- In2O3 (Ia-3) with Ta on 3.12% of the In sites (9.5×10²⁰ cm⁻³), periodic array of neutral dopants, site beside 6 O, at the undoped r2SCAN lattice, site symmetry 2, no spin-orbit coupling: TASK on r²SCAN geometries (remark: not checked against measurements; another form is close in energy, and other methods may prefer it) ratio of doped to pristine band group velocity at the Fermi level, with supercell folding corrected for 0.87, unfolded spectral weight at the Fermi wave vector k_F 86 %, contribution of tantalum orbitals to the band on the Fermi surface (FS) 7.4 %, fraction of the band on the replaced host atom prior to doping, at the Fermi surface 1.7 %
- GaAs (F-43m) with Cd on 6.25% of the Ga sites (1.4×10²¹ cm⁻³), periodic array of neutral dopants, at the undoped r2SCAN lattice, no spin-orbit coupling: HSE06 on r²SCAN geometries (remark: not checked against measurements) ratio of doped to pristine band group velocity at the Fermi level, with supercell folding corrected for 0.97, unfolded spectral weight at the Fermi wave vector k_F 78 %, contribution of cadmium orbitals to the band on the Fermi surface (FS) 5.4 %, fraction of the band on the replaced host atom prior to doping, at the Fermi surface 1.8 %
- Ge-substituted GaN (P63mc, N-site dopant fraction 2.78%, dopant concentration 1.2×10²¹ cm⁻³), neutral dopants in a periodic supercell, undoped r2SCAN lattice parameters, without SOC: HSE06 on r²SCAN geometries (remark: not checked against measurements) band velocity relative to the undoped band's (corrected for the array's band folding, valence band, at the level that one hole per dopant would reach) 0.96, Bloch character retained by the unfolded valence band at the energy to which one hole per dopant would empty it 70 %, share of the band on Ge (valence band, at the level that one hole per dopant would reach) 0.3 %, share of the band on the replaced atom before doping (valence band, at the level that one hole per dopant would reach) 2.1 %
- ZnO (P63mc) with Hf on 6.25% of the Zn sites (2.6×10²¹ cm⁻³), periodic array of neutral dopants, at the undoped r2SCAN lattice, no spin-orbit coupling: HSE06 on r²SCAN geometries (remark: not checked against measurements) ratio of doped to pristine band group velocity at the Fermi level, with supercell folding corrected for 1.03, unfolded spectral weight at the Fermi wave vector k_F 92 %, contribution of hafnium orbitals to the band on the Fermi surface (FS) 3.4 %, fraction of the band on the replaced host atom prior to doping, at the Fermi surface 2.6 %
- InAs (F-43m) with 6.25% of the As atoms replaced by S (1.1×10²¹ cm⁻³), ordered neutral dopants, r2SCAN+rVV10 lattice parameters of the pristine host, spin-orbit coupling neglected: TASK on r²SCAN geometries (remark: not checked against measurements) ratio of doped to pristine band group velocity at the Fermi level, with supercell folding corrected for 0.99, unfolded spectral weight at the Fermi wave vector k_F 91 %, contribution of sulfur orbitals to the band on the Fermi surface (FS) 4.9 %, fraction of the band on the replaced host atom prior to doping, at the Fermi surface 3.1 %
- β-Ga2O3 (C2/m) with La on 8.33% of the Ga sites (3.2×10²¹ cm⁻³), periodic array of neutral dopants, site beside 6 O, at the undoped r2SCAN lattice, no spin-orbit coupling: TASK on r²SCAN geometries (remark: not checked against measurements) v_doped/v_undoped (conduction band velocity, supercell folding corrected, at the filling level for one electron per dopant) 0.99, Bloch character of the unfolded conduction band at the filling level for one electron per dopant atom 80 %, La contribution to the conduction band at the energy reached by filling it with one electron per dopant 2.1 %, host CB weight on the substitution site before doping (at E_F for one electron per dopant) 4.1 %
- β-Ga2O3 (C2/m) with Ta on 4.17% of the Ga sites (1.6×10²¹ cm⁻³), periodic array of neutral dopants, site beside 6 O, at the undoped r2SCAN lattice, no spin-orbit coupling: LAK on r²SCAN geometries (remark: not checked against measurements) ratio of doped to pristine band group velocity at the Fermi level, with supercell folding corrected for 0.96, unfolded spectral weight at the Fermi wave vector k_F 95 %, contribution of tantalum orbitals to the band on the Fermi surface (FS) 2.4 %, fraction of the band on the replaced host atom prior to doping, at the Fermi surface 2.1 %
- GaN (P63mc) with Sn on 6.25% of the Ga sites (2.7×10²¹ cm⁻³), periodic array of neutral dopants, at the undoped r2SCAN lattice, no spin-orbit coupling: HSE06 on r²SCAN geometries (remark: not checked against measurements) ratio of doped to pristine band group velocity at the Fermi level, with supercell folding corrected for 0.92, unfolded spectral weight at the Fermi wave vector k_F 72 %, contribution of tin orbitals to the band on the Fermi surface (FS) 14 %, fraction of the band on the replaced host atom prior to doping, at the Fermi surface 2.1 %
- Se-substituted InGaZnO4 (R3m, 2.78% of the O sublattice, 1.4×10²¹ cm⁻³), crystal with Ga and Zn in separate layers, periodic array of neutral dopants, site beside 1 Ga and 3 Zn, at the undoped r2SCAN lattice, site symmetry m, no spin-orbit coupling: r²SCAN (remark: not checked against measurements; another form is close in energy, and other methods may prefer it) v_doped/v_undoped (conduction band velocity, supercell folding corrected, at the filling level for one electron per dopant) 1, Bloch character of the unfolded conduction band at the filling level for one electron per dopant atom 95 %, Se contribution to the conduction band at the energy reached by filling it with one electron per dopant 1.8 %, host CB weight on the substitution site before doping (at E_F for one electron per dopant) 1.2 %
- monoclinic Ga2O3 (β phase, C2/m) with a substitutional Ge density of 9.5×10²⁰/cm³ (2.5% of the Ga lattice sites), neutral dopant in a periodic supercell, site coordinated by 4 O, undoped r2SCAN lattice parameters, C_s site symmetry, without SOC: TASK on r²SCAN geometries (remark: not checked against measurements; another form is close in energy, and other methods may prefer it) ratio of doped to pristine band group velocity at the Fermi level, with supercell folding corrected for 0.99, unfolded spectral weight at the Fermi wave vector k_F 95 %, contribution of germanium orbitals to the band on the Fermi surface (FS) 4.3 %, fraction of the band on the replaced host atom prior to doping, at the Fermi surface 1.3 %
- SiGe (F-43m) with C replacing 0.926% of the Ge atoms (2.2×10²⁰ cm⁻³), periodically doped ordered alloy, neutral impurities, r2SCAN cell parameters from before doping, excluding SOC: r²SCAN (remark: not checked against measurements) v_doped/v_undoped (conduction band velocity, supercell folding corrected, at the filling level for one electron per dopant) 0.98, Bloch character of the unfolded conduction band at the filling level for one electron per dopant atom 95 %, C contribution to the conduction band at the energy reached by filling it with one electron per dopant 0.5 %, host CB weight on the substitution site before doping (at E_F for one electron per dopant) 0.5 %
- Nb-substituted InGaZnO4 (R3m, 11.1% of the In sublattice, 1.4×10²¹ cm⁻³), crystalline, Ga and Zn in distinct layers, ordered neutral dopants, lattice constants fixed at pristine r2SCAN values, dopant site symmetry m, SOC neglected: TASK on r²SCAN geometries (remark: not checked against measurements; another form is close in energy, and other methods may prefer it; dopant states pin the Fermi level, so the carrier count is an estimate) v_doped/v_undoped (conduction band velocity, supercell folding corrected, at the filling level for one electron per dopant) 0.93, Bloch character of the unfolded conduction band at the filling level for one electron per dopant atom 87 %, Nb contribution to the conduction band at the energy reached by filling it with one electron per dopant 7.5 %, host CB weight on the substitution site before doping (at E_F for one electron per dopant) 2.8 %
- InP (F-43m) with Te replacing 3.7% of the P atoms (7.3×10²⁰ cm⁻³), ordered neutral dopants, r2SCAN+rVV10 lattice parameters of the pristine host, spin-orbit coupling neglected: LAK on r²SCAN geometries (remark: not checked against measurements) ratio of doped to pristine band group velocity at the Fermi level, with supercell folding corrected for 1.01, unfolded spectral weight at the Fermi wave vector k_F 97 %, contribution of tellurium orbitals to the band on the Fermi surface (FS) 1.8 %, fraction of the band on the replaced host atom prior to doping, at the Fermi surface 1.4 %
- heavily Sn-doped GaN (P6₃mc) at a doping level of 9.2×10²⁰ cm⁻³ (2.08% of Ga replaced), neutral dopants in a periodic supercell, undoped r2SCAN lattice parameters, without SOC: HSE06 on r²SCAN geometries (remark: not checked against measurements) ratio of doped to pristine band group velocity at the Fermi level, with supercell folding corrected for 0.97, unfolded spectral weight at the Fermi wave vector k_F 81 %, contribution of tin orbitals to the band on the Fermi surface (FS) 7.3 %, fraction of the band on the replaced host atom prior to doping, at the Fermi surface 0.7 %
- InAs (F-43m) with Te replacing 3.7% of the As atoms (6.6×10²⁰ cm⁻³), ordered neutral dopants, r2SCAN+rVV10 lattice parameters of the pristine host, spin-orbit coupling neglected: r²SCAN (remark: not checked against measurements) ratio of doped to pristine band group velocity at the Fermi level, with supercell folding corrected for 1, unfolded spectral weight at the Fermi wave vector k_F 99 %, contribution of tellurium orbitals to the band on the Fermi surface (FS) 1.7 %, fraction of the band on the replaced host atom prior to doping, at the Fermi surface 1.4 %
- Ge (Fd-3m) with Tl on 3.12% of the Ge sites (1.4×10²¹ cm⁻³), periodic array of neutral dopants, at the undoped r2SCAN lattice, no spin-orbit coupling, conduction band edge taken at L: r²SCAN (remark: not checked against measurements) ratio of doped to pristine band group velocity at the Fermi level, with supercell folding corrected for 1.01, unfolded spectral weight at the Fermi wave vector k_F 74 %, contribution of thallium orbitals to the band on the Fermi surface (FS) 8.3 %, fraction of the band on the replaced host atom prior to doping, at the Fermi surface 3.1 %
- B-substituted 4H-SiC (P63mc, 6.25% of Si atoms replaced, dopant density 3.0×10²¹ cm⁻³), ordered neutral h-site dopants, 4 C neighbors, undoped-host lattice (r2SCAN), site sym. 3m, w/o SOC: TASK on r²SCAN geometries (remark: not checked against measurements; another form is close in energy, and other methods may prefer it) ratio of doped to pristine band group velocity at the Fermi level, with supercell folding corrected for 0.98, unfolded spectral weight at the Fermi wave vector k_F 82 %, contribution of boron orbitals to the band on the Fermi surface (FS) 3.8 %, fraction of the band on the replaced host atom prior to doping, at the Fermi surface 1.7 %
- 3C-SiC (F-43m) with P on 6.25% of the Si sites (3.0×10²¹ cm⁻³), periodic array of neutral dopants, at the undoped r2SCAN lattice, no spin-orbit coupling: LAK on r²SCAN geometries (remark: not checked against measurements) ratio of doped to pristine band group velocity at the Fermi level, with supercell folding corrected for 0.98, unfolded spectral weight at the Fermi wave vector k_F 98 %, contribution of phosphorus orbitals to the band on the Fermi surface (FS) 9.6 %, fraction of the band on the replaced host atom prior to doping, at the Fermi surface 4.8 %
- Sn-substituted 4H-SiC (P63mc, 2.08% of C atoms replaced, dopant density 1.0×10²¹ cm⁻³), ordered neutral h-site dopants, 4 Si neighbors, undoped-host lattice (r2SCAN), site sym. 3m, w/o SOC: TASK on r²SCAN geometries (remark: not checked against measurements; another form is close in energy, and other methods may prefer it) v_doped/v_undoped (conduction band velocity, supercell folding corrected, at the filling level for one electron per dopant) 0.97, Bloch character of the unfolded conduction band at the filling level for one electron per dopant atom 92 %, Sn contribution to the conduction band at the energy reached by filling it with one electron per dopant 3.8 %, host CB weight on the substitution site before doping (at E_F for one electron per dopant) 0.4 %
- InGaZnO4:Ge (R3m) at a doping concentration of 7.7×10²⁰ cm⁻³ (6.25% of Ga replaced), Ga/Zn layer-ordered crystal, periodic neutral dopants, pristine r2SCAN cell, no SOC: TASK on r²SCAN geometries (remark: not checked against measurements) ratio of doped to pristine band group velocity at the Fermi level, with supercell folding corrected for 1.01, unfolded spectral weight at the Fermi wave vector k_F 97 %, contribution of germanium orbitals to the band on the Fermi surface (FS) 2.9 %, fraction of the band on the replaced host atom prior to doping, at the Fermi surface 1.1 %
- monoclinic β-Ga2O3 (C2/m) with 2.78% of the O atoms replaced by Se (1.6×10²¹ cm⁻³), periodic array of neutral dopants, site beside 3 Ga (1 of them tetrahedral), at the undoped r2SCAN lattice, no spin-orbit coupling: HSE06 on r²SCAN geometries (remark: not checked against measurements) v_doped/v_undoped (conduction band velocity, supercell folding corrected, at the filling level for one electron per dopant) 1.01, Bloch character of the unfolded conduction band at the filling level for one electron per dopant atom 94 %, Se contribution to the conduction band at the energy reached by filling it with one electron per dopant 2.0 %, host CB weight on the substitution site before doping (at E_F for one electron per dopant) 1.5 %
- As-doped Si3Ge (P-4m2, 2.08% of Si sites substituted, 7.5×10²⁰ cm⁻³), ordered alloy, periodic array of neutral dopants, site beside 2 Si and 2 Ge, at the undoped r2SCAN lattice, site symmetry mm2, no spin-orbit coupling: r²SCAN (remark: not checked against measurements; another form is close in energy, and other methods may prefer it) ratio of doped to pristine band group velocity at the Fermi level, with supercell folding corrected for 0.98, unfolded spectral weight at the Fermi wave vector k_F 91 %, contribution of arsenic orbitals to the band on the Fermi surface (FS) 5.0 %, fraction of the band on the replaced host atom prior to doping, at the Fermi surface 1.5 %
- monoclinic Ga2O3 (β phase, C2/m) with a substitutional In density of 9.5×10²⁰/cm³ (2.5% of the Ga lattice sites), neutral impurity under periodic boundary conditions, site surrounded by 6 O, cell held at the undoped r2SCAN lattice, without spin-orbit coupling: r²SCAN (remark: not checked against measurements) v_doped/v_undoped (conduction band velocity, supercell folding corrected, at the filling level for one electron per dopant) 1, Bloch character of the unfolded conduction band at the filling level for one electron per dopant atom 99 %, In contribution to the conduction band at the energy reached by filling it with one electron per dopant 2.1 %, host CB weight on the substitution site before doping (at E_F for one electron per dopant) 1.3 %
- Si:C (Fd-3m, 3.12 at.% substitutional, N_C = 1.5×10²¹ cm⁻³), neutral dopants in a periodic supercell, undoped r2SCAN lattice parameters, without SOC: r²SCAN (remark: not checked against measurements) v_doped/v_undoped (conduction band velocity, supercell folding corrected, at the filling level for one electron per dopant) 0.95, Bloch character of the unfolded conduction band at the filling level for one electron per dopant atom 92 %, C contribution to the conduction band at the energy reached by filling it with one electron per dopant 3.2 %, host CB weight on the substitution site before doping (at E_F for one electron per dopant) 3.1 %